zirconium(IV) selenide (P-3m1), pressure: 3 GPa / GFN1-xTB (tight binding) (remark: doubtful: it relaxed to a cell whose proportions differ from the given one's by over 8%) / volume per atom 23 A^3/atom
Cr8 Hf1 Ti2 Zr1 (P3m1) / GGA-PBE / average DOS within approximately ±0.4 eV of the Fermi level 0.847 states/eV per atom